Calculated properties

Task: estimate the HSE06 on r2SCAN geometries result for an O atom (bonded to 1 In, 2 Ga and 1 Zn; 3.16 Å from the defect) at an O vacancy holding one H (charge +1; as H on metal; the missing O was bonded to 1 In and 2 Ga; nearest metals Ga at 1.8 Å, Ga at 1.9 Å, In at 2.4 Å, Ga at 3.2 Å and Ga at 3.5 Å) in amorphous phase of In-Ga-Zn-O with 1:4:1 cation stoichiometry (remark: such values missed their lab check; a learned potential made the glass).
Answer: C_Q(¹⁷O) -4.85 MHz

Q: What does RPBE//r2SCAN+rVV10 give for the reaction Si-H* + Si2Cl6 → Si-Si(SiCl3)Cl2* + HCl (ligand exchange on a hydrogen-ended surface; SiCl3 = trichlorosilyl) on H/Si<sub>0.5</sub>Ge<sub>0.5</sub>(100)-(2×1) with 1 H on every dimer atom (1.22 nm² cell) (remark: not checked against measurements; one random arrangement of the alloy)?
A: The activation energy from the adsorbed state is 2.11 eV, the energy of the transition state above the separated reactants is 2.69 eV, the reverse activation energy from the adsorbed products is 1.00 eV and the overall reaction barrier, maximum energy rise from any state to a subsequent state, including product desorption is 2.69 eV.

Q: What does DFT-PBEsol give for the band of the antisymmetric Si-O stretch of O bonded to two Si (one mode per cell) at the reacting site before the step O-SiMe3* + Al2Me6 → O-Al2Me5* + SiMe4 (earlier: SiMe3(NMe2) binds at O-H and loses NMe2 as HNMe2) on α-cristobalite SiO2(101) with 4.9 single silanols per nm² (1.6 nm² cell) (remark: not checked against measurements; rough, from few k-points)?
A: The in-plane IR intensity per cell (x + y) is 18 km/mol.

Task: estimate the G0W0@ωB97X-D3(BJ)//ωB97X-D3(BJ) result for gaseous Ir(NMe2)2 (name: bis(dimethylamido)iridium) (remark: not checked against measurements).
Answer: binding energy of the occupied level numbered 1 from the HOMO, degenerate sets counted once 7.4 eV, binding energy of the occupied level numbered 2 from the HOMO, degenerate sets counted once 7.8 eV, binding energy of the occupied level numbered 3 from the HOMO, degenerate sets counted once 7.9 eV, binding energy of the occupied level numbered 4 from the HOMO, degenerate sets counted once 8.2 eV, binding energy of the occupied level numbered 5 from the HOMO, degenerate sets counted once 8.4 eV and binding energy of the occupied level numbered 6 from the HOMO, degenerate sets counted once 9.0 eV

Task: estimate the optB88-vdW//rev-vdW-DF2 result for the reaction AlH(CH3)2* → Al(CH3)2* + H* on Al/Ni-terminated NiAl(110) precovered with 2.4 acac per nm² (1.64 nm² cell, acac: acetylacetonate) (remark: the same calculation in rev-vdW-DF2 missed its lab check on clean surfaces' barriers; the layer rearranges into a lower form than its reference).
Answer: reverse activation barrier from the separately adsorbed products 0.56 eV

Q: What does LDA on r2SCAN+rVV10 geometries give for a free-standing (010) film of 5 cation layers cut from monoclinic (P21/c) ZrO2 (bare) (remark: not checked against measurements)?
A: The surface energy σ (mean of both faces) is 1.58 J/m2, the energy difference E − E<sub>m</sub> (m: bulk monoclinic P21/c phase) is 529.4 meV per cation and the magnitude of the vacuum-level step across the film is 0.00 eV.

Q: What does CCSD(T)//ωB97X-D3(BJ) give for gaseous RhCp(PH3) (name: (cyclopentadienyl)(phosphine)rhodium) (remark: not checked against measurements)?
A: The anion vertical electron detachment energy (VEDE) is 1.35 eV.

Q: What does r2SCAN ΔSCF on r2SCAN+rVV10 geometries give for a C atom (bonded to 2 C and F) of intact adsorbed hexafluorobutadiene on clean AlN(10-10) surface (coverage 1.08 per nm²) (remark: its lab check passed, but had no case like this; at best metastable, as a reacted form is lower; less sure, as electrons probably drifted into a level that the hole pulls down)?
A: The C 1s BE (vs. E<sub>vac</sub> of the adsorbate-free surface, one-point calibration to experiment) is 292.23 eV.

Q: What does DFT-HSE06 give for a defect pair of magnesium at the indium position and molybdenum at the indium position in bixbyite In<sub>2</sub>O<sub>3</sub> (Ia-3, no. 206) (in its lowest form at each charge) (remark: not checked against measurements)?
A: The defect relaxation volume in charge state +1 at E<sub>F</sub> = E<sub>VBM</sub> is -7.9 Å3 and the defect relaxation volume in charge state +1 at E<sub>F</sub> = E<sub>CBM</sub> is -1.9 Å3.

Task: estimate the PBEsol on r2SCAN geometries result for gallium diffusing by the vacancy mechanism in orthorhombic RhSi (Pnma, no. 62) (on Si's site, paired with a vacancy of Si, axes b < a < c) (remark: the same calculation in r2SCAN missed its lab check).
Answer: activation energy for diffusion with a frozen-in vacancy concentration 0.84 eV

Task: estimate the DFT-HSE06 result for a defect pair of lithium at the magnesium position and sodium at the magnesium position in rock-salt MgO (charge -1, spin 1/2, about Cs symmetry, nucleus: O with 6 Mg at 2.11 to 2.17 Å, 2.7 Å from the atom with the most spin) (remark: HSE06, which gave the structure, may spread the hole too far).
Answer: integrated p spin density inside the atomic PAW sphere 0.123 electrons

Task: estimate the r2SCAN on PBEsol geometries result for random vacancies on the Si sublattice of orthorhombic Co<sub>2</sub>Si (Pnma, no. 62) (12.0 per 100 lattice sites, or 36% of the Si sites, begun with parallel moments) (remark: any ferromagnetism of this host is weak, and may not be real; the lattice partly rebuilt itself on relaxing; a cell changed shape, which a film might not allow; not fully relaxed; this functional tends to overestimate metals' moments).
Answer: average magnitude of the atomic magnetic moments 1.05 Bohr magnetons and largest absolute magnetic moment on any atom 2.02 Bohr magnetons

Q: What does rev-vdW-DF2//r2SCAN+rVV10 give for the ligand transfer O* + BF3 → O-BF2* + F*, which hands F to a top Al atom (originally bonded to 3 O) on α-Al<sub>2</sub>O<sub>3</sub> (0001), clean surface (1.37 nm² cell) (remark: not checked against measurements; other bonds change too)?
A: The energy of reaction, separated reactants to product is -2.37 eV.

Task: estimate the DFT-r2SCAN result for tetragonal (P42/nmc) HfO<sub>2</sub> co-doped with 3.12 at.% Ba and 6.25 at.% Ta (cation basis) (stress-free, one quasi-random Hf29Ta2BaO64 cell) (remark: not checked against measurements; the tetragonal cell is distorted, and is tetragonal only on average).
Answer: average ion-clamped dielectric constant ε<sub>∞</sub> 4.79

Q: What does HSE06 on r2SCAN geometries give for a Ga atom (bonded to 4 O at 1.81 to 1.90 Å) (the lower in coupling of 2 such) in amorphous phase of In-Ga-Zn-O with 3:1:1 cation stoichiometry (defect-free, quenched sample 6) (remark: such values missed their lab check; a learned potential made the glass)?
A: The ⁷¹Ga quadrupolar coupling constant C_Q is -22.7 MHz.

Q: What does r2SCAN with HSE06 band edges give for nitrogen at the oxygen position in tetragonal PbTiO<sub>3</sub> (on the 2c site with 2 Ti neighbours at a mean 1.97 Å) (remark: a further charge may be stable; a charge may not be stable; this method missed its lab check)?
A: The highest stable charge state is 5 e.